Calculated properties

Task: estimate the PBEsol result for the band of the rock of CH3 bonded to Si (mixed with the antisymmetric Si-C stretch of CH3 bonded to Si; the 2nd highest in wavenumber of 3 such; 2 modes per cell) at the reacting site after the step SiMe3(NMe2) → SiMe3* + NMe2* on α-quartz SiO$_{2}$(0001), bare and siloxane-reconstructed (1.4 nm² supercell) (remark: such values missed their lab check in r2SCAN+rVV10; the product may have lower forms).
Answer: intensity-weighted average harmonic wavenumber 743 cm-1